DFT results

## rhombohedral barium sulfide Ba3S2 in R-3m
r2SCAN+rVV10 results
plasma energy: 1.65 eV
rms band velocity at the Fermi level: 2.65 ×10⁵ m/s
ρ0 × λ: 49.2 ×10⁻¹⁶ Ω m²
lowest free-carrier plasma energy: 0.91 eV
ħω_p (max): 1.91 eV
product of resistivity and electron mean free path along the most favourable axis: 36.7 ×10⁻¹⁶ Ω m²

## orthorhombic intermetallic Ba3Pt in Cmmm
r2SCAN+rVV10 results
plasma energy: 2.34 eV
rms band velocity at the Fermi level: 3.79 ×10⁵ m/s
ρ0 × λ: 35.4 ×10⁻¹⁶ Ω m²
lowest free-carrier plasma energy: 1.59 eV
ħω_p (max): 2.89 eV
product of resistivity and electron mean free path along the most favourable axis: 23.3 ×10⁻¹⁶ Ω m²

## La3AuC in C2/m
r2SCAN results
plasma energy: 1.69 eV
rms band velocity at the Fermi level: 2.07 ×10⁵ m/s
ρ0 × λ: 38.6 ×10⁻¹⁶ Ω m²
lowest free-carrier plasma energy: 1.55 eV
ħω_p (max): 1.79 eV
product of resistivity and electron mean free path along the most favourable axis: 35.0 ×10⁻¹⁶ Ω m²